First-principles data

compound & symmetry & method & calculated smallest direct band-gap energy E$_{g}$,dir [eV] \\
\hline
Nb2Sb4O15 & P21 & HSE06 & 3.47 \\